When Ni_i in rhombohedral perovskite AlLaO3 is calculated with r²SCAN (remark: a lower state may be missing), the number of unpaired electrons in the +3 charge state is 1, the number of unpaired electrons in the +2 charge state is 0.0, the number of unpaired electrons in the +1 charge state is 1, the number of unpaired electrons in the 0 charge state is 0.0, the on-site magnetic moment of Ni in the +3 charge state, integrated over the PAW sphere is 0.28 μB and the on-site magnetic moment of Ni in the +1 charge state, integrated over the PAW sphere is 0.80 μB.